AgAuTe (space group C2/m), (001) surface, 11.1 Å film by DFT-HSE06 (remark: doubtful: it includes the strain energy of another functional's geometry) => surface energy 0.2 J/m²